We ran HSE06 on a vacancy of Ga in beta-Ga2O3 [C2/m] (charge 0, spin 1/2, on the Ga site with 4 O at a mean 1.84 Å, about C1 symmetry, nucleus: O with 1 O at 1.31 Å and 1 Ga at 1.99 Å, 1.31 Å from the atom with the most spin) (remark: this charge is never the stable one) and found that its a_iso(¹⁷O) is -38.2 MHz, its ¹⁷O axial hyperfine parameter b with A∥ = a + 2b is -67.4 MHz, its ¹⁷O quadrupole coupling constant is -13.7 MHz, its η is 0.55, its Voronoi spin population of the atom is 0.375 electrons and its local s-channel spin population (PAW-sphere projection) is 0.007 electrons.
We ran RPBE//rev-vdW-DF2 on the reaction Rh(C2H4)2(Cp)* → Rh(C2H4)(Cp)* + C2H4* on Rh(111) precovered with 5.1 H per nm² (1.57 nm² cell) (remark: a lower path, on which other bonds change too, may exist; only an estimate, as no saddle converged; the reactant is unbound in this method, so this means little) and found that its barrier height from the adsorbed reactant to the transition state is 0.92 eV.
We ran r2SCAN with semicore states on a Ga atom (bonded to 4 O at 1.84 to 1.88 Å) in amorphous InGaZnO4 of low density (5.53 g/cm³) (defect-free, quenched sample 5) (remark: such values missed their lab check; a learned potential made the glass) and found that its ⁷¹Ga quadrupolar coupling constant C_Q is 14.1 MHz.
When the aqueous conversion of [ZnF3(H2O)2]⁻ (trigonal bipyramidal, singlet) to [ZnF3(H2O)]⁻ (tetrahedral, singlet) (mass-balanced with liquid-phase water) is calculated with PBE0-D3(BJ)/SMD//B3LYP-D4 with no outer waters (remark: not checked against measurements), the standard free energy change ΔG° at 25 °C is -14.2 kJ mol⁻¹.
We ran r2SCAN-D4/SMD//B3LYP-D4 on the aqueous cleavage of the Si-N bond of Si(NH2)2(OH)-N(SiH3)2 (a cluster model of silicon nitride) by acid hydrolysis with H3O⁺ (3 further explicit waters, etchant at 1 mol/L, an alternative to the lowest path found, associative path) (remark: this method missed its lab check; ωB97M-V's Si-N barriers are far below those from measured etch rates) and found that its effective activation Gibbs energy at 25 °C (maximum rise above the lowest preceding minimum, reactants included) is 73.9 kJ mol⁻¹.
We ran HSE06-D3(BJ)//r2SCAN+rVV10 on the reaction HfCl4 → HfCl3* + Cl* (dissociative adsorption) on bare InP(110) (1.47 nm² cell) (remark: r2SCAN+rVV10 missed its lab check on barriers) and found that its activation energy from the adsorbed state is 0.46 eV, its transition state energy with respect to the isolated reactants is -1.30 eV and its barrier for the reverse reaction is 0.10 eV.
We ran ωB97M-V//ωB97X-D3(BJ) on gaseous RuO2H2⁻ (anion of: dihydridodioxoruthenium) and found that its spin degeneracy of the electronic ground state is 2.
We ran r²SCAN on a freestanding (111) thin film (t = 3.07 nm) of Al3Sc [Pm-3m] (13 atomic layers thick, top surface covered by an ordered hydrogen overlayer at 3.5 atoms nm⁻², T = 300 K, current ∥ [10-1]) (remark: not checked against measurements) and found that its width-normalised Sharvin conductance GSh/W is 14.7 G₀/nm, its ballistic conductance normalised to cross-sectional area is 0.372 ×10¹⁵ S/m², its ballistic conductance per unit area normalised by its bulk value is 0.651, its conductivity relative to bulk at the same constant relaxation time is 0.460 and its ballistic conductance relative to the clean film along the same crystal direction is 0.987.